With r2SCAN+U, we obtain for orthorhombic MnNbO6Sb in Cmmm a minimum of the donor d character at the valence band edge and the acceptor d character at the conduction band edge of 54 %. With DFT (PBE), we obtain for cubic CoFeMnNi in F-43m a V/N of 11.9 Å3/atom.